Computed values

## an O vacancy near the interface of amorphous Al2O3 on ZnO(11-20), 0.8 Å into the amorphous Al2O3 from interface 2, at a site bonded to 2 Al + 1 Zn
HSE06 results
remark: one site in one model
total spin magnetic moment (q = +1): 1 Bohr magnetons
shortest interatomic distance across the vacant site, Al-Zn, for charge state q = +1: 3.55 Å
largest atomic Hirshfeld spin population, on Al, charge state +1: 0.43 Bohr magnetons

## reaction Al(C2H5)3* → Al(C2H5)2* + C2H5* on Al/Sc-terminated Al3Sc(111) precovered with 2.5 (MeCp) per nm², supercell area of 2.03 nm²
harmonic transition-state theory on r²SCAN+rVV10//rev-vdW-DF2 results
remark: the same calculation in rev-vdW-DF2 missed its lab check on clean surfaces' barriers; the layer rearranges into a higher form than its reference, and a lower one may exist; may include a further rebuilding of the surface; any barrier to entering the layer is left out; may be too fast, as any rise to the separated fragments isn't counted
log10(reaction probability per collision from the gas) at 300 °C, site blocking by the layer ignored: -9.2

## reaction Ir(hfac)(CO)2* → Ir(hfac)(CO)* + CO* on Ir(211) precovered with 1.1 hfac per nm², 1.82 nm² cell, hfac: hexafluoroacetylacetonate
RPBE//rev-vdW-DF2 results
energy barrier for the surface reaction from the adsorbed initial state: 0.01 eV
saddle-point energy with respect to the gaseous reactant: -0.90 eV
ΔEa,app (covered − clean), with gas-phase reference states: 0.74 eV

## the reaction W(C2H4)Br* → WBr* + C2H4* on W(110)
harmonic transition-state theory on r²SCAN+rVV10//rev-vdW-DF2 results
remark: the same calculation in rev-vdW-DF2 missed its lab check on barriers
log₁₀ of the forward rate constant kf (s⁻¹) at 200 °C: -4.1
log₁₀ of the forward rate constant kf (s⁻¹) at 300 °C: -1.2
log₁₀ of the forward rate constant kf (s⁻¹) at 400 °C: 0.8
log10(k_rev/s⁻¹) at 300 °C, per site at unit coverages: 1.1

## interstitial Cl near the interface of amorphous SiO2 on amorphous InGaZnO4, 0.1 Å into the amorphous InGaZnO4 from interface 2, bonded to 1 O at charge +1, bonded to 1 In + 1 Si at charge -1
HISS results
remark: one site in one model; the same calculation in HSE06 missed its lab check
thermodynamic transition level ε(+1/-1) relative to the valence band maximum of amorphous InGaZnO4: 1.91 eV

## gas-phase dissociative electron attachment e⁻ + Hf(vinyl)(NMe2)3 → Hf(NMe2)3 + C2H3⁻
ωB97M-V//ωB97X-D3(BJ) results
remark: not checked against measurements
thermochemical reaction threshold ΔE(0 K): 3.27 eV

## a-GeS2, reaction S-S + HCl → S-Cl + H-S of one molecule with one S-S bond, chosen typical bond 2.06 Å, attacked S 1×S + 1×Ge, leaving S 1×S + 1×Ge at 95° to the bond
r²SCAN on r²SCAN+rVV10 geometries results
remark: the same calculation in r2SCAN+rVV10 missed its lab check on reaction energies; a learned potential made the glass
overall reaction energy from the free gas molecule and guest-free glass to the product (negative if downhill): 0.64 eV

## 4H-silicon carbide, interstitial fluorine complexed with magnesium substituting for silicon, at the h site of Si, total magnetic moment 0 μ_B for q = -1 and 1 μ_B for q = -2, metastable configuration for q = -1
HSE06 results
remark: one charge is never the lowest (negative U)
(-/2-) level relative to the valence band maximum: 2.20 eV
(-/2-) level's depth below the conduction band minimum: 0.94 eV

## a-Ga-Zn-O (cation ratio Ga:Zn = 1:2), H atom (of a hydroxyl; nearest O at 0.981 and 2.02 Å; its O has Ga at 1.94 Å (which has 3 O), Zn at 2.10 Å (4 O), Zn at 2.12 Å (4 O)) at interstitial H (charge -1; as a hydroxyl; nearest metals Zn at 2.4 Å, Zn at 2.5 Å, Ga at 2.6 Å, Zn at 2.7 Å and Ga at 3.2 Å)
HSE06 on r²SCAN geometries results
remark: such values missed their lab check, which had only other elements; a learned potential made the glass; the structure isn't a minimum in HSE06; metals trap two of the electrons, and in HSE06 such forms are almost never as stable as charge +1; includes a lasting rearrangement of the glass
²H C_Q: 0.251 MHz
asymmetry parameter of the nuclear quadrupole interaction: 0.02

## Ir atom dissolved interstitially in amorphous Si4O5N2, q = +3 e, Fermi level in mid-gap, arithmetic mean over the global-minimum sites of the cells
DD-PBE0 on r²SCAN geometries results
remark: not checked against measurements; a learned potential made the glass
insertion energy relative to an isolated Ir atom: 2.20 eV

## zirconium diboride (P6/mmm), interstitial chlorine, energetically favored site, chlorine surrounded by 2 B, supplied by HCl decomposition giving off H2
r2SCAN results
remark: not checked against measurements
heat of solution without zero-point correction: 12.00 eV
ZPE-corrected solution energy: 12.04 eV

## perovskite BaTiO3 with 4 Na for Ba and 4 Nb for Ti in 8 formula units, one quasi-random cell, stress-free, space group Cc, pseudocubic axes a ≤ b ≤ c, single domain at 0 K and fixed strain
PBEsol results
remark: the same calculation in r2SCAN+rVV10 missed its lab check; the cell is polar, so this may be a frozen ferroelectric's response
smallest principal component of the static permittivity tensor: 61.7
middle eigenvalue of ε_static: 89.8
max. principal static k-value: 113